Computed values

Task: estimate the r2SCAN result for interstitial Ni in Th4Pd15Zn (space group P4/mmm).
Answer: volume that one added Ni atom takes up 16.2 Å³ and change of the cell's net moment with one Ni atom added 0.00 μB

Task: estimate the r2SCAN result for Au1 Pd1 Pr1 (space group C2/m).
Answer: formation energy -0.83 eV per atom

Q: What does r2SCAN give for the (110) Hf1 Nb8 O48 Pb16 Ti3 Zn4 surface (space group Cm) (remark: perhaps lowered by a distortion)?
A: The surface energy is 0.98 J/m².

Q: What does r2SCAN give for Ca1 Ge16 Hf15 (space group Cm)?
A: The bulk modulus is 129 GPa.